First-principles data

a Si dangling bond (backed by three O) near the interface of SiO2 on the polar faces of 4H-SiC, 4.6 Å into the amorphous SiO2 from interface 1, the Si face, (0001), of 4H-SiC against SiO2, total charge 0, reaction: Si-Cl + H2O → Si-OH + HCl
functional: r2SCAN + transition-state theory with a kT/h prefactor
remark: one path at one site in one model; an end point may not be fully relaxed; a higher saddle may be missing; the path dips below its end; the products have a lower arrangement; not checked against measurements
log10(k_rev/s⁻¹) with zero-point energy correction at 125 °C: -4.4
log10(k_rev/s⁻¹) with zero-point energy correction at 400 °C: 2.9

unsaturated Si bond with three Si back-bonds near the SiO2/Si0.75Ge0.25(001) interface, Si0.75Ge0.25 being strained to Si, 0.8 Å into the Si0.75Ge0.25 from interface 2, total charge 0, reaction: Si• + NH3 → Si-NH2 + H
functional: RPBE + transition-state theory with a kT/h prefactor
remark: one path at one site in one model; the bonds that change differ from those named; the released atom ends up bonded, not free; the products have a lower arrangement; not checked against measurements
log10(k_rev/s⁻¹) with zero-point energy correction at 125 °C: 6.4
log10(k_rev/s⁻¹) with zero-point energy correction at 400 °C: 9.3